DFT results

According to PET-OMat-S (machine-learned potential), Ti5MoC6 (C2/m, #12) (remark: without LO-TO splitting) has a top zone-centre optical mode of 712 cm-1.
According to PET-OMat-S+D3(BJ) (machine-learned potential), Ga4NAs2Sb (I-42m, #121) (remark: without LO-TO splitting) has a top zone-centre optical mode of 523 cm-1.
At the PBEsol level, Hf5TiN5 (C2/m, #12) (remark: without LO-TO splitting) shows a top zone-centre optical mode of 580 cm-1.
According to PET-MAD-S 1.6 (machine-learned potential), YPtPdIn (F-43m, #216) (remark: without LO-TO splitting) has a top zone-centre optical mode of 172 cm-1.
At the SevenNet-0+D3(BJ) (machine-learned potential) level, CaSn2O3 (Pnma, #62) (remark: without LO-TO splitting) shows a top zone-centre optical mode of 502 cm-1.
According to PET-OMat-S (machine-learned potential), Hf2Ni4ZnGa (P-3m1, #164) (remark: without LO-TO splitting) has a top zone-centre optical mode of 256 cm-1.
According to PET-OMat-S (machine-learned potential), IrRh2Ni2Al5 (P4/mmm, #123) (remark: without LO-TO splitting) has a top zone-centre optical mode of 400 cm-1.
According to PET-OMat-S (machine-learned potential), Fe3Co5 (P3m1, #156) (remark: without LO-TO splitting) has a top zone-centre optical mode of 270 cm-1.
According to PBEsol, TiRh4Al5 (P4/mmm) (remark: without LO-TO splitting) has a top zone-centre optical mode of 409 cm-1.
According to PET-OMAD-S (machine-learned potential), Cd2HgSe2Te (P3m1, #156) (remark: without LO-TO splitting) has a top zone-centre optical mode of 178 cm-1.
At the SevenNet-0 (machine-learned potential) level, NbWPd2Si2 (P2_1/m, #11) (remark: without LO-TO splitting) shows a top zone-centre optical mode of 340 cm-1.
At the PBEsol level, Ra2MgF6 (I4/mmm, #139) (remark: without LO-TO splitting) shows a top zone-centre optical mode of 536 cm-1.
At the PBEsol level, BaAu2InSn (I-4m2, #119) (remark: without LO-TO splitting) shows a top zone-centre optical mode of 142 cm-1.
According to PET-MAD-S 1.6 (machine-learned potential), CaMgTaN3 (P2_1/m, #11) (remark: without LO-TO splitting) has a top zone-centre optical mode of 740 cm-1.
According to PET-OMat-S (machine-learned potential), AuCuNi3Sn2 (Cm, #8) (remark: without LO-TO splitting) has a top zone-centre optical mode of 262 cm-1.
According to MACE-MPA-0 (machine-learned potential), AlSnS2 (R-3m, #166) (remark: without LO-TO splitting) has a top zone-centre optical mode of 391 cm-1.